1. ordered GaAs0.5Sb0.5 [Pmc21], +2% uniaxial strain along [100], other dimensions held: mBJ computed minimum direct band gap 0.485 eV [measured: unstrained GaAs0.5Sb0.5 (alloy, F-43m): band gap 0.81 eV]
2. Cs3RbCl4 [Cmmm], +1% biaxial strain in the (001) plane: RPBE computed minimum direct band gap 5.155 eV